DFT results

[HSE06 hybrid DFT] SnSi4CGe4 (space group I-4m2, no. 119), neutral vacant Si site (VSi) (next to 4 Ge), 50-atom host supercell: mean density of states in a window of roughly ±0.4 eV centred on E_F = 0.095 states/eV per atom
[r2SCAN meta-GGA] Cd4Zn4Se7Te (space group P3m1, no. 156): cell length a = 4.187 Å, unit cell dimension c = 27.85 Å
[r2SCAN meta-GGA] Pt3CdO6 (space group Cmmm, no. 65), Ag-on-Cd substitution (AgCd), substitution level 1/4: cell length a = 7.241 Å, lattice parameter b = 10.25 Å, unit cell dimension c = 3.157 Å, average distance from the dopant site to its 8 nearest neighbors = 2.428 Å, change in average atomic volume = -0.176 %
[r²SCAN+SOC] La8Bi3Te4Se (space group R-3m), S substituting for Te (site 2 of 2), 1 in 8: mean density of states in a window of roughly ±0.4 eV centred on E_F = 0.532 states/eV per atom
[PET-MAD-S 1.6 (machine-learned potential)] PdW15 (space group Cmmm), middle pair: E(pair) − E(isolated defects) = 0.138 eV
[MACE-MPA-0 (machine-learned potential)] Ag2CuAlSn (space group Fmm2, no. 42) (remark: doubtful: it includes the strain energy of another functional's geometry): heat of formation = 0.11 eV/atom
[r²SCAN+rVV10] RhMn3Se8 (space group P-3m1, no. 164): stiffness matrix element C13 = 29.41 GPa, stiffness matrix element C33 = 41.79 GPa, stiffness matrix element C44 = 14.38 GPa, largest atomic spin magnetic moment = 3.350 Bohr magnetons, VRH Poisson's ratio = 0.313
[r2SCAN meta-GGA] MgTi2Pd9 (space group P4/mmm), neutral Ti vacancy, 48-atom cell: mean density of states in a window of roughly ±0.4 eV centred on E_F = 0.716 states/eV per atom
[r²SCAN+rVV10] In4NP2As (space group Pm), Se substituting for As, 1 in 4: energy of substitution = -0.97 eV
[DFT (PBEsol)] (1 1 0) CuInSn2 surface (space group P4/mmm, no. 123), 9.1-Å-thick slab: computed E_gap = 0.00 eV
[DFT (PBEsol)] SrPtIn4 (space group P21/m, no. 11), neutral In interstitial (In(i)), 24-atom host supercell: mean density of states in a window of roughly ±0.4 eV centred on E_F = 0.317 states/eV per atom
[rVV10] CrSCl (space group Pmmn), neutral S interstitial, 24-atom cell: total spin magnetic moment of the cell = 24 Bohr magnetons, largest atomic spin magnetic moment = 2.796 Bohr magnetons
[r²SCAN+D3(BJ)-ATM+SOC] Y2Sb (space group I4/mmm, no. 139) (remark: doubtful: it includes the strain energy of another functional's geometry): heat of formation = -0.98 eV/atom
[HSE06 hybrid DFT] IrCo, film with its surfaces parallel to the (010) planes, t_film ≈ 8 Å, surface ∥ parent {0001}_hex, Pt replacing the outermost Co: computed E_gap = 0.00 eV
[PET-OMat-S (machine-learned potential)] (0 0 1) Ca3Ni4In4 surface (space group I-43m, no. 217), 11.5-Å-thick slab: surface energy = 1.01 J/m²
[r2SCAN meta-GGA] VNi5 (space group C2/m, no. 12): cell length a = 7.897 Å, lattice parameter b = 3.456 Å, unit cell dimension c = 4.986 Å, ρ_calc = 8.889 g/cm3, mean nearest-neighbour (NN) spacing = 2.449 Å, angle between the a and c axes of the conventional cell = 109.0 °
[HISS+SOC] (1 1 0) CuBiSF2 surface (space group Cmcm, no. 63), 14.7-Å-thick slab: computed direct gap E_g,dir = 3.578 eV
[HSE06 hybrid DFT] K2SnTeO6 (space group R3), neutral Te interstitial, 30-atom cell: computed maximum gap around the Fermi energy = 2.760 eV, computed energy gap between occupied and unoccupied states = 1.569 eV
[PET-OMat-S (machine-learned potential)] Y2Ni8SiGe (space group Immm, no. 71): incompressibility = 147 GPa
[r²SCAN+rVV10] Hf3ZrN2 (space group C2/m, no. 12): mean density of states in a window of roughly ±0.4 eV centred on E_F = 0.624 states/eV per atom
[r2SCAN meta-GGA] Ti2In5 (space group P4/mbm, no. 127), Hg-on-In substitution (HgIn) (site 1 of 2), substitution level 1/20: mean density of states in a window of roughly ±0.4 eV centred on E_F = 0.656 states/eV per atom
[r2SCAN meta-GGA] Sr2Zn6Sn3 (space group P31m), neutral Sn vacancy, 33-atom cell: mean density of states in a window of roughly ±0.4 eV centred on E_F = 0.287 states/eV per atom
[EAM (force field)] Co5NiCu (space group R3m, no. 160): Hill-averaged shear modulus G_H = 64.62 GPa, modulus of elasticity (Hill average) = 171.7 GPa, stiffness matrix element C11 = 282.2 GPa, stiffness matrix element C12 = 123.2 GPa, stiffness matrix element C13 = 97.69 GPa, stiffness matrix element C33 = 300.1 GPa
[r²SCAN+rVV10] (0 1 0) RuSn4 surface (space group Ccce, no. 68), 11.8-Å-thick slab (remark: doubtful: it includes the strain energy of another functional's geometry): surface energy = 0.89 J/m²
[r²SCAN+rVV10] PdF5 (space group C2/c), neutral F vacancy (site 2 of 3), 36-atom cell, Pd-rich: formation energy E_f = -0.02 eV
[DFT-LDA] Sc5Ge2Te2 (space group Cmce, no. 64), neutral Sc on the Ge site (ScGe), relative to the pure elements, supercell of 36 atoms (remark: doubtful: it includes the strain energy of another functional's geometry): formation energy E_f = 3.38 eV
[r2SCAN meta-GGA] (1 1 0) Ti5S4 surface (space group I4/m, no. 87), 6.6-Å-thick slab: mean density of states in a window of roughly ±0.2 eV centred on E_F = 0.461 states/eV per atom
[DFT-LDA] (0 0 1) CaTl2Br4 surface (space group C2/m, no. 12), 15.8-Å-thick slab: ionization energy = 6.27 eV
[MACE-MPA-0 (machine-learned potential)] (1 0 0) CoNi3Al3 surface (space group Imm2, no. 44), 6.6-Å-thick slab: surface energy = 1.82 J/m²
[DFT (PBEsol)] Cu2ZnSiSSe3 (space group Cm, no. 8): lowest q = 0 optical phonon frequency ν_opt (minus sign if imaginary) = 64.14 1/cm
[DFT (PBEsol)] Y3Mn4Sn4 (space group Immm, no. 71): heat of formation = -0.29 eV/atom
[PBEsol+D3] (1 1 0) Ba3In2Ge4 surface (space group C2/m, no. 12), 8.4-Å-thick slab (remark: doubtful: it includes the strain energy of another functional's geometry): surface energy = 0.80 J/m²